Crystal & Space group & Theory & Result \\
\hline
WCrSi4C6 & P3m1, trigonal & AM05 & magnetic moment 0.16 μ_B/atom \\
Zr4NO & Pmmm, orthorhombic & GGA-PBEsol & mean atomic volume 15.7 Å^3/atom \\